Crystal  Space group  Method  Remark  Frequency of the lowest Γ-point optical mode (negative values denote imaginary frequencies) [cm^-1]
ordered Zr0.5Ti0.5Si  Pmn21  PBE  -  155.8
ZrMoP2  Imm2  PET-OMat-S (machine-learned potential)  -  158.1
ZrSn3S8  P2/m  MACE-MPA-0+D3(BJ) (machine-learned potential)  -  34.86
HfTi2N3  I4/mmm  PBEsol  -  162.8
cesium strontium chloride  Cmcm  MACE-MPA-0 (machine-learned potential)  -  32.82
Fe5CoNi4  P2/m  MACE-MPA-0 (machine-learned potential)  -  76.00
HgZnSeTe  P3m1  Stillinger-Weber (force field)  -  57.67
Cd2Hg3Se2Te3  Imm2  PBEsol  -  18.41
In5P2As2Sb  Imm2  MACE-MPA-0+D3(BJ) (machine-learned potential)  -  35.72
HfNbW2C3  R3m  PET-OMat-S (machine-learned potential)  -  71.72
Mo2Co  I4/mcm  PET-OMat-S (machine-learned potential)  -  151.1
GaBP2  R3m  PBEsol  -  124.4
ordered Cd0.25Zn0.75O  Cm  MACE-MPA-0 (machine-learned potential)  -  63.01
ordered W0.5Mo0.5Te2  C2/m  PET-OMat-S+D3(BJ) (machine-learned potential)  -  27.63
ordered Mg0.6Zn0.4O  C2/m  SevenNet-0 (machine-learned potential)  -  122.5
TaW2MoN4  P3m1  PET-MAD-S 1.6 (machine-learned potential)  -  72.19
ScInO3  R-3  PBE  -  132.4
Mn2NiZn  P4/mmm  PBE  -  153.7
CuCrAsBr  R3m  PET-OMat-S (machine-learned potential)  -  27.22
TiVSi4  F222  PET-MAD-S 1.6 (machine-learned potential)  -  196.7
SnPtTe4  Imma  PET-MAD-S 1.6 (machine-learned potential)  -  45.00
MoTeSe  C2/m  PET-MAD-S 1.6+D3(BJ) (machine-learned potential)  -  19.73
Ga3PAsSb  Imm2  PBEsol  -  57.03
CoPtNi  P3m1  MACE-MPA-0 (machine-learned potential)  -  89.00
FeCo2Pt3  P4/mmm  PBEsol  -  68.95
InGaS3  R3c  PET-OMAD-S (machine-learned potential)  -  70.22
HfTiN  Cmmm  PET-OMAD-S (machine-learned potential)  -  124.2
WMo2Si6  Immm  MACE-MPA-0 (machine-learned potential)  -  130.7
LiMnS2  R-3m  MACE-MPA-0 (machine-learned potential)  not the ground state  130.0
ThRhAl  P-62m  PBEsol  -  81.76
WTiO4  I-4m2  MACE-MPA-0 (machine-learned potential)  doubtful: it relaxed to a cell whose proportions differ from the given one's by over 8%  -120.6
PdNiGe2  Pmm2  PBE  -  92.97